Simulation summary

monoclinic (P21/c) ZrO2 with Lu on 6.25% of the cation sites and Ta on 6.25% of the cation sites, stress-free, one quasi-random Zr28Lu2Ta2O64 cell
functional: HSE06 on r2SCAN+rVV10 geometries
remark: not checked against measurements
calculated bandgap energy (counting any defect levels): 5.10 eV

O diffusion along the coincidence interface of Rh(111) with Ta-terminated WC-type TaN(0001), lattices matched 16:13 by surface cells, in-plane rotation 13.9°, TaN lattice strained to fit by 1.5% and 1.5%
functional: r²SCAN
remark: this method missed its lab check; an idealized interface
segregation energy relative to the most stable site in bulk Rh (negative = favourable): -3.69 eV

H interstitial in amorphous In-Ga-Zn-O (In:Ga:Zn = 2:1:2), q = +1, H attached to an O that binds Zn at 2.07 Å, In at 2.27 Å and In at 2.37 Å, with the second-nearest O 2.46 Å from H
functional: r²SCAN
remark: a learned potential made the glass; this method's wavenumbers just missed their lab check
harmonic O–H bond-stretching wavenumber: 3684 cm⁻¹
oxygen–hydrogen bond length: 0.970 Å
Bader atomic charge of H: 0.57 e

single gas-phase pair of neutral Mg and Sc atoms, lowest-lying state found, central collision (b = 0), energy in the centre-of-mass frame
functional: scalar-relativistic ωB97M-V
remark: not checked against measurements
apsis of the collision at 1 eV: 2.508 Å
apsis of the collision at 3 eV: 2.006 Å
apsis of the collision at 10 eV: 1.556 Å
apsis of the collision at 30 eV: 1.228 Å
apsis of the collision at 100 eV: 0.909 Å
apsis of the collision at 300 eV: 0.628 Å

cubic Ni3Si (trinickel silicide) [Pm-3m, #221], F at a vacancy trap on the Ni sublattice, F coordinated by 1 Si and 2 Ni, vacancy formation energy included, F referenced to F2 gas and removed Ni to elemental Ni
functional: r2SCAN+rVV10 on rescaled r2SCAN geometries
remark: not checked against measurements
heat of solution without zero-point correction: 1.05 eV
energy of solution corrected for zero-point vibrations using r2SCAN frequencies: 1.07 eV

TiO2/HfO2 superlattice (anatase structure, (100) orientation), 1 cation layers alternating with 1, no applied stress, P21/m space group
functional: GGA-PBEsol
remark: not checked against measurements
calculated bandgap energy: 2.55 eV

product complex (PC) of HfI4(g) + SiCl(OSiH3)3(g) → HfClI3(g) + SiI(OSiH3)3(g), singlet; second reactant: a molecular model of a chloride; surface modeled: silica
functional: PBE0-D3(BJ)//ωB97X-D3(BJ)
remark: not checked against measurements
enthalpy relative to the separated reactants at 298 K: -30.3 kJ/mol

polar o-ZrO2 with 6.25% of the cations replaced by Ga and 1.56% of the O sites left vacant as compensation, one Zr30Ga2O63 quasi-random supercell as a single-domain (001) film, equibiaxial strain of -3%, Voigt axes set with 1 on the long axis and 3 on the polarization vector counted from the fluorite structure
functional: GGA-PBEsol
remark: not checked against measurements
stress-form piezoelectric constant (e31): 0.49 C m⁻²
stress-form piezoelectric constant (e32): -2.09 C m⁻²
stress-form piezoelectric constant (e15): 0.17 C m⁻²
stress-form piezoelectric constant (e24): 1.16 C m⁻²

tetragonal Re2Al [I4/mmm, #139], vacancy-mediated Al self-diffusion jump, jump vector (-1, 1, 0) in fractional coordinates, jump length 4.22 Å
functional: r²SCAN
remark: not checked against measurements
migration barrier: 8.17 eV

gaseous SiH3(NEtMe), name: (ethylmethylamino)silane
functional: r2SCAN-D4//ωB97X-D3(BJ)
remark: not checked against measurements
vertical IE: 8.11 eV
adiabatic ionisation energy: 7.71 eV

clean AlN(10-10), neutral In atom on Al's site, 1.23 nm² cell
functional: ωB97M-V//r2SCAN+rVV10
remark: r2SCAN+rVV10 missed its lab check
segregation energy, 6th atomic layer → first (top) atomic layer (negative = favourable): -0.61 eV
energy change on moving the atom from the sixth layer to the second layer: 0.08 eV
E_seg (layer 6 → layer 3), negative if favorable: -0.16 eV
segregation energy to the 4th atomic layer from the 6th (negative = energetically favored): -0.02 eV

PtIn [C2/m], r2SCAN structure, axes b < c < a
functional: HSE06 + Boltzmann transport with a constant mean free path
remark: the same calculation in r2SCAN missed its lab check; so anisotropic that a polycrystal's value can lie far from the mean
low-field ordinary Hall constant at 295 K, averaged over field directions (positive if hole-like): -0.191 ×10⁻¹⁰ m³/C

gaseous SiFClBrI, name: bromochlorofluoroiodosilane
functional: ωB97M-V//ωB97X-D3(BJ)
√⟨r²⟩ of the excess-electron orbital at the anion's equilibrium structure: 2.5 Å

the aqueous cleavage of the Hf-O bond of Hf(OH)3-OZr(OH)3 (a cluster model of doped or mixed HfO2) by H3PO4, 3 further explicit waters, etchant at 1 mol/L, a path on which the metal first binds the new group
functional: PBE0-D3(BJ)/SMD//B3LYP-D4
remark: this method missed its lab check; includes the metal's uptake of water; the metal may hold too few waters; forms with a further bridge, which can be much lower, were left out
Gibbs free energy of the third intermediate (bond intact, new non-water ligand on the metal) relative to the separated reactants at 25 °C: -118.2 kJ/mol
Gibbs energy of the fourth intermediate relative to the separated reactants (with the bond whole and a new group other than water on the metal, 25 °C): -78.8 kJ/mol
relative free energy of the product complex (PC) at 25 °C, with the sum of the isolated reactants set to zero: -53.0 kJ/mol

O interstitial in an electrode/dielectric/electrode stack of (010)-oriented monoclinic HfO2 between Mo(110), 3.4 Å into the electrode, measured from interface 1, 9.4×10¹³/cm²
functional: r²SCAN
remark: one site in one model; not checked against measurements
defect formation energy at the electrode Fermi level, referenced to O2 molecules: -0.77 eV

Ga2O3 in the amorphous state, O atom (bonded to 3 Ga; 3.13 Å from the defect) at an O vacancy (charge 0; the missing O was bonded to 4 Ga; nearest metals Ga at 1.5 Å, Ga at 1.8 Å, Ga at 2.3 Å, Ga at 2.3 Å and Ga at 3.4 Å)
functional: r²SCAN
remark: not checked against measurements; a learned potential made the glass; with the core hole its sign may differ
O 1s binding energy shift without final-state effects, relative to the O average in the defect-free film: 0.15 eV
initial-state contribution to the O 1s binding energy shift, referenced to the same atom with no defect present: 0.10 eV